r2SCAN run on Cu (Fm-3m), under a constant hydrostatic pressure of 8 GPa, in tension along [100], other stresses relaxed, stress and strain counted from the hydrostatic state finished: d(Cu–Cu) (most elongated Cu–Cu bond, tensile strain ε = 0%) = 2.490 Å, d(Cu–Cu) (most elongated Cu–Cu bond, tensile strain ε = 1%) = 2.497 Å, d(Cu–Cu) (most elongated Cu–Cu bond, tensile strain ε = 2.5%) = 2.509 Å, d(Cu–Cu) (most elongated Cu–Cu bond, tensile strain ε = 5%) = 2.530 Å, d(Cu–Cu) (most elongated Cu–Cu bond, tensile strain ε = 7.5%) = 2.553 Å